r²SCAN+rVV10, from the Fermi surface predicts that PdSc2 (Fd-3m) has a mean plasma frequency of 0.90 eV.
r²SCAN, from the Fermi surface gives A15 V3Sb (Pm-3n) a mean plasma frequency of 1.87 eV.
r²SCAN, from the Fermi surface gives Hf3InN2 (P-6m2) a mean plasma frequency of 3.26 eV.
r²SCAN+rVV10, from the Fermi surface predicts that Bi3Sb2Te2 (C2/m) has a mean plasma frequency of 3.47 eV.